Compound; Symmetry; Case; Theory; Remark; Result
L12 Pt3Zn; -; -; DFT (PBEsol); -; bulk modulus 247 GPa
Ag3Cu3Al2; #166; -; DFT (PBEsol); -; density of states within about 0.2 eV of the Fermi level 0.272 states/eV per atom
HfZr2WI12; #166; -; PET-MAD-S 1.6 (machine-learned potential); -; volume 45.7 Å³ per atom
ErNi4Ag; #216; -; r2SCAN meta-GGA; doubtful: it includes the strain energy of another functional's geometry; formation energy -0.27 eV per atom
HfVTiN3; P-3m1; P-3m1 order with 33% unlike pairs; PET-OMat-S (machine-learned potential); -; formation energy -1.51 eV per atom
GeSSe; -; freestanding sheet, +2% in-plane biaxial strain; r2SCAN meta-GGA; -; calculated smallest direct gap 1.012 eV
Na2H6SeSO10; #1; -; DFT (PBEsol); -; electron effective mass 0.87 electron masses
Zr3TiSe8; #25; -; r2SCAN meta-GGA; -; formation energy -1.38 eV per atom
wurtzite SiGe; P63mc; -; r2SCAN meta-GGA; doubtful: it includes the strain energy of another functional's geometry; energy relative to the P3m1 structure 12.85 meV/atom
SrGa2Se4; #66; biaxially strained by +2.4% in the (010) plane; HSE06@PBE; -; calculated band gap 2.70 eV
TiMoPt4; #216; -; DFT (PBEsol); -; formation energy -0.13 eV per atom
HfNb4C5; #166; +2.4% (0001) biaxial strain, out-of-plane dimension fixed; DFT (PBE); doubtful; density of states within about 0.2 eV of the Fermi level 0.251 states/eV per atom
Cd2SSe; -; sheet; DFT (PBE); doubtful; ionization energy 4.88 eV
Na4Br3Cl; #221; -; rev-vdW-DF2; -; volume 25.2 Å³ per atom
CdHgIn2Al2O8; #6; -2.4% (001) biaxial strain, out-of-plane dimension fixed; DFT (PBE); -; electron effective mass 0.21 electron masses
KScTi2O6; Pmm2; at 5 GPa; DFT (PBEsol); -; volume 11.8 Å³ per atom